Calculations on hexagonal BaS (space group P6$_3$/mmc) (initial structure: wurtzite) with PBE yield an energy of formation of -2.01 eV per atom. Experimentally, BaS (NaCl type, Fm-3m) has a formation enthalpy of -443.5 kJ/mol (298 K).
With PBEsol, we obtain for orthorhombic Au$_4$NiIn$_2$Sn (space group Pmm2) an energy of formation of -0.04 eV per atom.
With r2SCAN, we obtain for low quartz (SiO$_2$) an energy of formation of -2.94 eV per atom. In the lab, it shows a formation enthalpy of -910.94 kJ/mol, or -3.1471 eV/atom (alpha quartz).
Calculations on Hg2SSe (space group P63mc) with PET-MAD-S 1.6 (machine-learned potential) yield an energy of formation of -0.23 eV per atom.
Calculations on monoclinic Ca$_2$Si$_2$AsP$_2$Br$_3$ (space group Cm) with PBE yield an energy of formation of -0.70 eV per atom.
With rev-vdW-DF2, we obtain for Ag2Ga2SSe3 (space group P3m1) (remark: doubtful: it includes the strain energy of another functional's geometry) an energy of formation of -0.11 eV per atom.
With LAK, we obtain for CoAg (space group Cmmm) (remark: doubtful: it includes the strain energy of another functional's geometry) an energy of formation of 0.52 eV per atom.
Calculations on a two-dimensional (2D) nanosheet of CdGeI$_4$ with PET-OMat-S (machine-learned potential) yield an energy of formation of -0.60 eV per atom.
With r2SCAN, we obtain for AuLi3 (space group Fm-3m) (remark: doubtful: it includes the strain energy of another functional's geometry) an energy of formation of -0.40 eV per atom.
With r2SCAN, we obtain for tetragonal SiAl$_7$ (space group P4/mmm) an energy of formation of 0.07 eV per atom.
Calculations on tetragonal WGe$_2$ (space group I4/mmm) with r2SCAN+D3(BJ) yield an energy of formation of 0.07 eV per atom.
With PBE, we obtain for cubic La$_2$FeAlO$_6$ (space group Fm$\bar{3}$m) (remark: doubtful: it includes the strain energy of another functional's geometry) an energy of formation of -2.83 eV per atom.
With MACE-MPA-0 (machine-learned potential), we obtain for GeCO4 (space group Cc) an energy of formation of -1.34 eV per atom.
Calculations on monoclinic In$_2$GeSiO$_7$ (space group Cm) with PBEsol yield an energy of formation of -2.03 eV per atom.
With PBE+rVV10L, we obtain for NbWTa2Ge8 (space group Pmmm) an energy of formation of -0.19 eV per atom.
Calculations on monoclinic ordered Hf$_{0.5}$Zr$_{0.5}$SeTe (space group Pm) with optB88-vdW yield an energy of formation of -1.16 eV per atom.
With r2SCAN, we obtain for rhombohedral PbCaF$_4$ (space group R$\bar{3}$m) (remark: doubtful: it includes the strain energy of another functional's geometry) an energy of formation of -3.40 eV per atom.
With r2SCAN+D3(BJ), we obtain for cubic HgCl (space group Pm$\bar{3}$m) (remark: doubtful) an energy of formation of -0.24 eV per atom. Experimentally, HgCl (calomel, I4/mmm) has a formation enthalpy of -131.8 kJ/mol (298 K).
With RPBE, we obtain for orthorhombic FePtNi$_2$ (space group Cmmm) (remark: doubtful: it includes the strain energy of another functional's geometry) an energy of formation of -0.08 eV per atom.
With PBE+U, we obtain for Sr3FeGe2O8 (space group C2/c) an energy of formation of -2.64 eV per atom.
With r2SCAN, we obtain for hexagonal ZnBC (space group P$\bar{6}$m2) an energy of formation of 0.26 eV per atom.
With MS2, we obtain for tetragonal LuNbO$_4$ (space group P$\bar{4}$m2) (remark: doubtful: it includes the strain energy of another functional's geometry) an energy of formation of -3.00 eV per atom.
With SevenNet-0+D3(BJ) (machine-learned potential), we obtain for orthorhombic MgHf$_2$O$_5$ (space group Cmcm) an energy of formation of -3.40 eV per atom.
Calculations on orthorhombic TiHf$_2$NbSi$_4$ (space group Pmmm) with PET-OMat-S (machine-learned potential) yield an energy of formation of -0.43 eV per atom.